Calculated properties

a (0001)-oriented CsTi2Se4 surface [R-3m, no. 166] was studied in GGA-PBE, where its work function equals 0.97 eV.
H at an interstitial site (H_i) in hexagonal niobium diboride was studied in r²SCAN, where its binding energy of a single interstitial H atom equals -2.35 eV, its volume occupied by a single inserted H atom equals 3.0 Å3 and its change in total magnetization of the cell upon insertion of one H atom equals 0.00 μ_B.
Within r²SCAN, VCoB3 [Cmcm] is found to have an enthalpy of formation of -0.60 eV per atom.
Within r2SCAN+rVV10, CaSnSe2 [R-3m, no. 166] is found to have a volumetric mass density of 4.91 g/cm^3, an E_compound − E_competing phases of 73 meV per atom and a cohesive energy of 4.11 eV per atom.